CaPt2ZnSi [P4/nmm] by LDA => density of states within about 0.2 eV of the Fermi level 0.453 states/eV per atom
rhombohedral TaNbV2O6 [R3], non-spin-polarized by rMS-RPBEl => density of states within about 0.2 eV of the Fermi level 0.887 states/eV per atom
tetragonal CrFe5Al2 [I4/mmm], +1.2% uniaxial strain parallel to [001] by MS1 => density of states within about 0.2 eV of the Fermi level 0.448 states/eV per atom, spin polarisation near the Fermi level 76.13 %, largest spin moment on one atom 2.621 μB
Sc3AsS [P21/m] by LDA => density of states within about 0.2 eV of the Fermi level 0.650 states/eV per atom
orthorhombic PbHgTe2 [Amm2] by MS-PBEl => density of states within about 0.2 eV of the Fermi level 0.569 states/eV per atom
monoclinic PtAgF4 [C2/m] by PBEsol (remark: doubtful) => density of states within about 0.2 eV of the Fermi level 0.819 states/eV per atom
tetragonal cobalt disilicide [I4/mcm] by PBEsol => density of states within about 0.2 eV of the Fermi level 0.353 states/eV per atom
tetragonal Mn3CoNi4 [P4/mmm] by r²SCAN => density of states within about 0.2 eV of the Fermi level 0.503 states/eV per atom, spin polarisation near the Fermi level -44.17 %, largest spin moment on one atom 3.545 μB
Sc3TiPd4 [I4/mmm], -2% biaxial strain in the (001) plane by r²SCAN => density of states within about 0.2 eV of the Fermi level 0.860 states/eV per atom, energy relative to the unstrained cell 6.326 meV/atom, mean in-plane stress, positive in tension -2.446 GPa
B27 titanium monosilicide, strained +2.25% in shear between [001] and [010] by HSE12s => density of states within about 0.2 eV of the Fermi level 0.214 states/eV per atom
tetragonal Pb2TaO4 [I4/mmm] by LDA => density of states within about 0.2 eV of the Fermi level 0.358 states/eV per atom
TiRe2S4Se2 [P3m1], at 1 GPa by rev-vdW-DF2 => density of states within about 0.2 eV of the Fermi level 0.658 states/eV per atom